Mg$_2$La$_2$Pt$_3$ in R$\bar{3}$m was studied in OFR2, where its average DOS within approximately ±0.2 eV of the Fermi level equals 0.545 states/eV per atom.

LaCuGe in P$\bar{6}$m2 (under biaxial strain of +1.5% in the (0001) plane, other dimensions fixed) was studied in DFT (r2SCAN), where its average DOS within approximately ±0.2 eV of the Fermi level equals 0.515 states/eV per atom, its average Fermi velocity equals 2.497 10⁵ m/s, its energy difference ΔE with respect to the unstrained lattice equals 6.720 meV atom⁻¹ and its average in-plane normal stress (+ tensile, − compressive) equals 3.151 GPa.

Within PBEsol+SOC, Ti$_5$Ag$_3$ in P4/mmm is found to have an average DOS within approximately ±0.2 eV of the Fermi level of 0.821 states/eV per atom and a largest absolute orbital contribution to an atom's magnetic moment of 0.009 μB.

Within DFT (r2SCAN), La4ZnAg2In in R-3m is found to have an average DOS within approximately ±0.2 eV of the Fermi level of 1.019 states/eV per atom.

Within r2SCAN-L, Ta$_2$CoAg in Pmm2 (constrained to the Mo$_2$CoAg lattice) is found to have an average DOS within approximately ±0.2 eV of the Fermi level of 0.941 states/eV per atom and an average Fermi velocity of 2.902 10⁵ m/s.

Within MS1, Zr$_6$CuGa$_2$ in P$\bar{6}$2m is found to have an average DOS within approximately ±0.2 eV of the Fermi level of 1.126 states/eV per atom.

Co$_2$S in Cmcm was studied in v2-sregTM, where its average DOS within approximately ±0.2 eV of the Fermi level equals 0.914 states/eV per atom.

Al3Cu4 in I4/mmm was studied in LDA (VWN), where its average DOS within approximately ±0.2 eV of the Fermi level equals 0.197 states/eV per atom.

Fr$_2$PdF$_5$ in P4/mmm (under biaxial strain of +1% in the (001) plane, other dimensions fixed) was studied in DFT (r2SCAN), where its average DOS within approximately ±0.2 eV of the Fermi level equals 0.073 states/eV per atom, its energy difference ΔE with respect to the unstrained lattice equals 0.004 meV atom⁻¹ and its average in-plane normal stress (+ tensile, − compressive) equals 0.405 GPa.

Ag$_2$MnGeSe$_4$ in I$\bar{4}$2m was studied in DFT-PBEsol, where its average DOS within approximately ±0.2 eV of the Fermi level equals 0.157 states/eV per atom, its near-E$_F$ spin polarization equals 33.67 %, its isotropic shear modulus μ (Hill approximation) equals 13.99 GPa, its Hill-averaged Young's modulus equals 38.79 GPa, its elastic tensor component C$_{11}$ equals 65.81 GPa and its elastic tensor component C$_{12}$ equals 51.60 GPa.

orthorhombic SrCuO$_2$ (-2% axial strain in the [010] direction) was studied in DFT-PBEsol, where its average DOS within approximately ±0.2 eV of the Fermi level equals 0.731 states/eV per atom and its largest on-site spin moment equals 0.000 μB.

BaAlBr6 in Fm-3m (at 3 GPa) was studied in DFT (LDA), where its average DOS within approximately ±0.2 eV of the Fermi level equals 0.983 states/eV per atom.

Zr$_3$Sn$_3$Ta$_2$N$_2$ in Fmmm was studied in DFT (r2SCAN), where its average DOS within approximately ±0.2 eV of the Fermi level equals 0.498 states/eV per atom.

Cu$_7$Cd in Fm$\bar{3}$m (at a pressure of 10 GPa) was studied in DFT (LDA), where its average DOS within approximately ±0.2 eV of the Fermi level equals 0.292 states/eV per atom.

Within EV93, BiInSb$_2$Te$_6$ in Imm2 (strained +2.4% in shear between [001] and [010]) is found to have an average DOS within approximately ±0.2 eV of the Fermi level of 0.458 states/eV per atom.

Ti$_4$CrS$_4$ in I4/m was studied in DFT-PBEsol, where its average DOS within approximately ±0.2 eV of the Fermi level equals 0.494 states/eV per atom.

L21 FeCo$_2$Ge (-2% equibiaxial strain in (110)) was studied in DFT (r2SCAN) (remark: doubtful: the average over energy may be far from the value at the Fermi level itself, and can even change the other way), where its average DOS within approximately ±0.2 eV of the Fermi level equals 0.171 states/eV per atom, its average Fermi velocity equals 8.894 10⁵ m/s and its near-E$_F$ spin polarization equals 70.77 %.

TiSb3P in Pm was studied in r2SCAN+SOC, where its average DOS within approximately ±0.2 eV of the Fermi level equals 0.576 states/eV per atom.

Within DFT (r2SCAN), Ba$_2$Cu$_2$PAs in P$\bar{6}$m2 (-1.5% equibiaxial strain in (10$\bar{1}$0)) is found to have an average DOS within approximately ±0.2 eV of the Fermi level of 0.083 states/eV per atom, an energy difference ΔE with respect to the unstrained lattice of 4.675 meV atom⁻¹ and an average in-plane normal stress (+ tensile, − compressive) of -2.036 GPa.

Within WC, YLu$_2$As$_3$ in I4/mmm is found to have an average DOS within approximately ±0.2 eV of the Fermi level of 0.109 states/eV per atom.

InB$_4$P$_3$Sb$_2$ in R3m (constrained to the InB$_4$P$_3$As$_2$ lattice) was studied in DFT (LDA), where its average DOS within approximately ±0.2 eV of the Fermi level equals 0.193 states/eV per atom.

Cu3Au-type TaIr$_3$ was studied in optB88-vdW, where its average DOS within approximately ±0.2 eV of the Fermi level equals 0.383 states/eV per atom and its average Fermi velocity equals 5.961 10⁵ m/s.

Within LAK, cubic perovskite BaBiO$_3$ (at a pressure of 6 GPa) is found to have an average DOS within approximately ±0.2 eV of the Fermi level of 0.146 states/eV per atom.

Within DFT-PBEsol, TaNi in Pnma is found to have an average DOS within approximately ±0.2 eV of the Fermi level of 0.795 states/eV per atom, an isotropic shear modulus μ (Hill approximation) of 69.31 GPa, a Hill-averaged Young's modulus of 189.1 GPa, a ν (Hill average) of 0.364, an aggregate compressional wave velocity V$_P$ of 4.804 km s⁻¹ and a transverse acoustic velocity v$_T$ in polycrystalline form of 2.220 km s⁻¹.

Within hybrid DFT (HSE06), YZnAl in Imm2 (on the lattice of YZnGa) is found to have an average DOS within approximately ±0.2 eV of the Fermi level of 0.483 states/eV per atom.

ZrPd$_2$Co in P4/mmm was studied in DFT (LDA), where its average DOS within approximately ±0.2 eV of the Fermi level equals 0.779 states/eV per atom, its average Fermi velocity equals 2.466 10⁵ m/s, its near-E$_F$ spin polarization equals -69.63 %, its largest on-site spin moment equals 0.717 μB, its MAE (positive for easy axis) equals -0.023 meV atom⁻¹ and its K$_{MCA}$ (> 0 for an easy axis) equals -0.264 MJ/m³.

Within hybrid DFT (HSE06), Hf$_3$Pt$_2$FeAl$_3$ in P$\bar{6}$2m (remark: doubtful) is found to have an average DOS within approximately ±0.2 eV of the Fermi level of 0.342 states/eV per atom.

La$_5$Ag$_4$Sn in P4/mmm (strained +3.38% in shear between [110] and [001]) was studied in DFT-PBEsol, where its average DOS within approximately ±0.2 eV of the Fermi level equals 1.043 states/eV per atom, its energy difference ΔE with respect to the unstrained lattice equals 2.201 meV atom⁻¹ and its σ$_{shear}$ equals 0.795 GPa.

La$_2$Au$_4$Zn$_2$AlGa in C222 (strained +1.8% in shear between [100] and [010]) was studied in r2SCAN+SOC (remark: doubtful: the k-mesh, or the interpolation on it, may be too coarse), where its average DOS within approximately ±0.2 eV of the Fermi level equals 0.592 states/eV per atom.

TiTeSe$_2$ in Pm was studied in r2SCAN+D3(BJ) (remark: doubtful: the average over energy may be far from the value at the Fermi level itself, and can even change the other way), where its average DOS within approximately ±0.2 eV of the Fermi level equals 0.166 states/eV per atom.

Pt$_2$NiAl$_3$ in P$\bar{4}$m2 was studied in DFT (LDA), where its average DOS within approximately ±0.2 eV of the Fermi level equals 0.501 states/eV per atom.

Zn$_4$S$_2$SeTe in R3m was studied in DFT-PBEsol, where its average DOS within approximately ±0.2 eV of the Fermi level equals 0.182 states/eV per atom.